First-principles data

YF3 surface with (010) orientation, ligand transfer F* + Sn(acac)2 → acac* + SnF(acac), which hands acac to a top Y atom (originally bonded to 8 F), 1.66 nm² cell | HSE06-D3(BJ)//r²SCAN+rVV10 (remark: r2SCAN+rVV10 missed its lab check on barriers; a lower path may exist; a more strongly bound state lies off this path) | effective barrier including desorption, defined as the largest rise from any state to a later state 1.30 eV
alpha-aluminum oxide [#167], germanium substituting for aluminum complexed with zinc substituting for aluminum, charge +1, spin 1/2, about C1 symmetry, nucleus: O with 3 Al at 1.86 to 1.96 Å and 1 Zn at 2.08 Å, with the most spin | r²SCAN on HSE06 geometries | electric quadrupole interaction constant eQV_zz/h of O-17 -2.77 MHz | net unpaired spin inside the atomic Voronoi polyhedron 0.183 electrons
unsupported 6-cation-layer (001) slab cleaved from ferroelectric o-Hf0.5Zr0.5O2 (Pca21), polar axis c, Hf and Zr in alternate planes, with 2 NH3 taken up on each face per 26 Å² cell, faces named by its polarization as cut | HSE06 on r²SCAN+rVV10 geometries (remark: not checked against measurements; the film left that phase as it relaxed, and what it became depends on the search) | slab energy in excess of the bulk crystal and free NH3 at 0 K, divided by the total area of both surfaces 0.541 J m-2 | E_rel w.r.t. monoclinic P21/c bulk and NH3(g) at 0 K 215.9 meV per cation
bare Si(100) in the buckled-dimer p(2×2) phase, reaction SiH(NMe2)3 → SiH(NMe2)2* + NMe2* (dissociative adsorption), 1.18 nm² cell | rev-vdW-DF2//r²SCAN+rVV10 (remark: r2SCAN+rVV10 missed its lab check on barriers) | activation energy from the adsorbed state 0.46 eV | TS energy relative to isolated reactants -1.58 eV
IrCp(CO)2 adsorbed on Ir(211) precovered with 1.6 (Cp) per nm², 1.82 nm² cell | r²SCAN+rVV10//rev-vdW-DF2 (remark: the same calculation in rev-vdW-DF2 missed its lab check on clean surfaces; an adsorbate's ring lies on the surface, and has nearly left its metal; a pose with a barely broken bond is lower; an adsorbed state may be short-lived; it may split as it lands) | adsorption energy difference from the bare surface (positive if weaker) 0.35 eV
gas-phase dissociative electron attachment e⁻ + Pd(OH)(dmap) → Pd(OH)⁻ + dmap, dmap: 1-dimethylamino-2-propoxo | r²SCAN-D4//ωB97X-D3(BJ) (remark: not checked against measurements) | reaction threshold energy from thermochemistry at 0 K 1.73 eV
sublimation Sr2(iPr-guan)4(s) → Sr2(iPr-guan)4(g), molecular crystal, space group P-1, 2 formula units per primitive cell | r²SCAN+rVV10//rev-vdW-DF2 (remark: the same calculation in rev-vdW-DF2 missed its lab check on differences between like compounds) | static sublimation energy without vibrational contributions 203.4 kJ mol⁻¹ | enthalpy of sublimation at 298 K, estimated as the static sublimation energy minus 2RT 198.5 kJ mol⁻¹
Au(C2H3O2)(OH)(H2O)2⁺ (aq), square planar, singlet, ligand bound by 1 carboxyl O; ligand, in any protonation state: acetate | ωB97M-V/SMD//B3LYP-D4 with 12 explicit outer waters | net IAO charge on the outer-sphere waters 0.36 e
a 4-atom Co cluster on bare IrO2(110), lowest form found, unreacted with the surface | r²SCAN+rVV10 (remark: this method missed its lab check; may include a change of the surface itself; rests on an intact structure that is metastable against reacting with the surface; the thin slab distorts) | energy required to detach a single atom from the cluster onto the bare surface as an isolated adatom 0.72 eV
ScF3(100) at its fivefold site, reaction Sc(OH)* + 2 F* → Sc vacancy + ScF2(OH)(g) at a top Sc atom (originally bonded to 5 F), 1.62 nm² cell | r²SCAN+rVV10 (remark: not checked against measurements; includes a rearrangement of the surface; the vacancy's form may be peculiar to r2SCAN+rVV10) | desorption energy of the volatile etch product 5.57 eV
niobium disilicide [#180], iron diffusing by the vacancy mechanism, on Nb's site, paired with a vacancy of Nb | RPBE on r²SCAN geometries (remark: not checked against measurements; an upper bound; activation energies built on it missed their lab check) | activation energy for migration in three dimensions 4.62 eV | maximum saddle-point energy of the dopant-moving jumps, with the lowest dopant–vacancy pair as zero 4.22 eV
polar o-HfO2 co-doped with cation-site Y (6.25%) and anion-site H (3.12%), stress-free, one quasi-random Hf30Y2O62H2 cell | PBEsol (remark: not checked against measurements) | BH 213 GPa | shear modulus G (VRH) 107 GPa
β-Si3N4(0001) with 6.0 NH2 and 6.0 NH per nm², band of the wag of NH2 bonded to Hf and Si (mixed with the Si-N stretch of NH2 bonded to Hf and Si; the 2nd highest in wavenumber of 3 such; one mode per cell) at the reacting site after the step N-HfCl3* + N2H4 → N-HfCl2(NHNH2)* + HCl (earlier: HfCl4 binds at N-H and loses Cl as HCl), 1.5 nm² cell | r²SCAN+rVV10 (remark: not checked against measurements; the product may have lower forms) | infrared intensity per cell for polarization perpendicular to the surface 8.0 km/mol
gaseous CuH(hfac), name: (hexafluoroacetylacetonato)hydridocopper | binary-encounter-Bethe (BEB) theory on G0W0 levels//ωB97X-D3(BJ) (remark: not checked against measurements) | ionization rate constant Kiz for Maxwellian electrons at Te = 2 eV 1.8e-16 m³/s | ionization rate constant Kiz for Maxwellian electrons at Te = 3 eV 1.8e-15 m³/s | ionization rate constant Kiz for Maxwellian electrons at Te = 5 eV 1.5e-14 m³/s | ionization rate constant Kiz for Maxwellian electrons at Te = 10 eV 9.8e-14 m³/s
RhSi [P213], B20 structure, in tension along [111], other stresses relaxed | PBEsol | σ_true (tension, ε = 30%) 20.0 GPa
wurtzite-phase Al0.67Sc0.33N(0001) layer between two platinum (111) contacts held at the same potential, 8 cation planes thick, ordered alloy with zigzag chains of the rarer cation, fcc Pt strained to fit the film, abrupt single-domain model, with Ti in place of the metal of the electrode's first plane at its top interface | TASK on r²SCAN+rVV10 geometries (remark: not checked against measurements; an electrode reconstructed; such voltages were far off in lab checks, mostly with the wrong sign) | built-in potential difference at zero D field (electron SBH, top minus bottom) -1.45 V
reaction of TaH(CH3O)4 with H2 to form TaH2(CH3O)3 and CH3OH in the gas phase | r²SCAN-D4//ωB97X-D3(BJ) (remark: the same calculation in ωB97M-V missed its lab check on activation energies; the saddle lies below the separated products) | activation enthalpy at 298 K relative to the separated reactants on the singlet surface 113.1 kJ mol⁻¹
O vacancy with added H near the HfO2/GaN(0001) interface, 0.8 Å into the amorphous HfO2 from interface 1, the Ga face, (0001), of GaN against HfO2 | HSE06 (remark: one site in one model; the passivant doesn't stay bonded at the defect; includes a wider rearrangement of the stack; this method missed its lab check) | energy of the +3/+1 transition level relative to the valence-band edge of GaN 1.48 eV
silicon and titanium co-doped tetragonal-phase HfO2 (P42/nmc), at 6.25% and 6.25% of cation sites, respectively, stress-free, one quasi-random Hf28Si2Ti2O64 cell | r²SCAN+rVV10 (remark: the tetragonal cell is distorted, and is tetragonal only on average) | cell volume normalised by the number of cation sites 32.79 Å³
amorphous Ga2O3, O atom (bonded to 3 Ga; 2.50 Å from the defect) at an O vacancy (charge 0; the missing O was bonded to 3 Ga; nearest metals Ga at 1.4 Å, Ga at 1.5 Å, Ga at 2.3 Å, Ga at 3.3 Å and Ga at 3.3 Å) | HSE06 on r²SCAN geometries (remark: such values missed their lab check; a learned potential made the glass) | ¹⁷O QCC (C_Q) -4.68 MHz
amorphous In-Zn oxide (In:Zn = 5:1), O atom (bonded to 4 In at 2.15 to 2.20 Å), defect-free, quenched sample 7 | LAK on r²SCAN geometries (remark: such values missed their lab check; a learned potential made the glass; the sign means little, as η is near 1) | ¹⁷O QCC (C_Q) 1.92 MHz
amorphous indium zinc oxide with an atomic In:Zn ratio of 1:2, O atom (bonded to 2 In and 2 Zn; 2.85 Å from the defect) (the higher in coupling of 2 such) at an O vacancy with two H 4.1 and 4.2 Å away (charge 0; as two H on metals; the missing O was bonded to 4 In; the metals nearest to the vacant site are In at 2.3 Å, In at 2.6 Å, In at 2.6 Å, In at 2.8 Å and Zn at 3.0 Å) | HSE06 on r²SCAN geometries (remark: such values missed their lab check; a learned potential made the glass) | ¹⁷O QCC (C_Q) 3.12 MHz
amorphous gallium zinc oxide with an atomic Ga:Zn ratio of 5:1, Ga atom (bonded to 5 O; 2.56 Å from the defect) at interstitial H (charge -1; as a hydroxyl; nearest metals Ga at 2.3 Å, Ga at 2.5 Å, Ga at 2.6 Å, Zn at 2.7 Å and Ga at 2.9 Å) | HSE06 on r²SCAN geometries (remark: such values missed their lab check; a learned potential made the glass; metals trap two of the electrons) | ⁷¹Ga NMR quadrupolar coupling parameter C_Q -13.8 MHz
nickel monosilicide [#62], complex of substitutional Pt_Ni with off-centre O_Ni, MnP type structure, 96-site supercell, 2.84 Å apart, on lattice sites 2.65 Å apart, sharing 1 host neighbour, O beside 3 Si | PBEsol on rescaled r²SCAN geometries (remark: not checked against measurements; may include binding to the vacancy beside O; the interaction reaches far, so further shells and periodic images may matter) | E_bind (> 0 attractive, < 0 repulsive) 0.078 eV